At the r²SCAN level, TiVNi6 [Cmmm, #65] (remark: without LO-TO splitting) shows a highest zone-center phonon frequency of 294 cm-1.

According to GGA-PBEsol, SrAl2S4 [I422] (+0.8% biaxial strain in the (110) plane) (remark: without LO-TO splitting) has a highest zone-center phonon frequency of 500 cm-1.

According to GGA-PBEsol, ordered GaP0.25Sb0.75 [Cm, #8] (biaxial ε∥ = -2.4%, (001) plane) (remark: without LO-TO splitting) has a highest zone-center phonon frequency of 331 cm-1.

According to GGA-PBEsol, SrMg2InZn [I4mm, #107] (remark: without LO-TO splitting) has a highest zone-center phonon frequency of 234 cm-1.

According to DFT-LDA, Cd2Zn2STe2Se [Pm, #6] (remark: without LO-TO splitting) has a highest zone-center phonon frequency of 287 cm-1.

According to PET-OMat-S (machine-learned potential), TaNi5 [Cmmm, #65] (biaxial ε∥ = -2.25%, (001) plane) (remark: without LO-TO splitting) has a highest zone-center phonon frequency of 282 cm-1.

According to GGA-PBEsol, TiAlGe [P-62m] (remark: without LO-TO splitting) has a highest zone-center phonon frequency of 344 cm-1.

At the rigid-ion Morse (force field) level, BaCaSn2O6 [Imm2, #44] (remark: without LO-TO splitting) shows a highest zone-center phonon frequency of 843 cm-1.

At the HSE level, SrPdAg4 [P-6m2, #187] (remark: without LO-TO splitting) shows a highest zone-center phonon frequency of 194 cm-1.

At the GGA-PBEsol level, 2H-BaNiO3 [P63/mmc, #194] (biaxial ε∥ = +3%, (0001) plane) (remark: without LO-TO splitting) shows a highest zone-center phonon frequency of 634 cm-1.

According to r²SCAN, LiNbO3-type ZnTiO3 [R3c, #161] (-1.6% [1-100] uniaxial strain) (remark: without LO-TO splitting) has a highest zone-center phonon frequency of 789 cm-1.

According to SevenNet-l3i5 (machine-learned potential), LaBrClI [Pm, #6] (+1.12% shear deformation between [100] and [010]) (remark: without LO-TO splitting) has a highest zone-center phonon frequency of 195 cm-1.

According to r²SCAN+D3(BJ), T-YNbO4 (-1.5% [001] uniaxial strain) (remark: without LO-TO splitting) has a highest zone-center phonon frequency of 802 cm-1. Experimentally, unstrained YNbO4 (M fergusonite (monoclinic), C2/c) has a highest zone-centre phonon of 832 cm⁻¹ (Raman-active modes only, Raman spectroscopy).

At the PET-OMat-S (machine-learned potential) level, PbMgC2O6 [R-3] (on the lattice of BaMgC2O6) (remark: without LO-TO splitting) shows a highest zone-center phonon frequency of 1360 cm-1.

According to GGA-PBEsol, Mg2PbSiSb4 [I-4, #82] (remark: without LO-TO splitting) has a highest zone-center phonon frequency of 326 cm-1.

According to GGA-PBEsol, ZrV3C2N2 [Pmmm] (remark: without LO-TO splitting) has a highest zone-center phonon frequency of 740 cm-1.

At the r²SCAN level, RbSrTlCl6 [P312, #149] (remark: without LO-TO splitting) shows a highest zone-center phonon frequency of 241 cm-1.

At the MACE-MPA-0 (machine-learned potential) level, Nb6As5P [P-62m, #189] (cell parameters taken from Mo6As5P) (remark: without LO-TO splitting) shows a highest zone-center phonon frequency of 409 cm-1.

At the GGA-PBEsol level, Ga2B5As2Sb5 [R3m, #160] (remark: without LO-TO splitting) shows a highest zone-center phonon frequency of 623 cm-1.

At the PET-OMat-S (machine-learned potential) level, InCuSb [F-43m, #216] (remark: without LO-TO splitting) shows a highest zone-center phonon frequency of 115 cm-1.

At the GGA-PBEsol level, MgPo [F-43m] (remark: without LO-TO splitting) shows a highest zone-center phonon frequency of 217 cm-1.

At the GGA-PBEsol level, Cu2HgSiSeTe3 [Cm] (remark: without LO-TO splitting) shows a highest zone-center phonon frequency of 365 cm-1.

According to MACE-MPA-0 (machine-learned potential), Au2ZnGa2 [P-3m1] (remark: without LO-TO splitting) has a highest zone-center phonon frequency of 156 cm-1.

According to r²SCAN+D3(BJ)-ATM, ordered KSe0.5S0.5 [P63mc, #186] (remark: without LO-TO splitting) has a highest zone-center phonon frequency of 360 cm-1.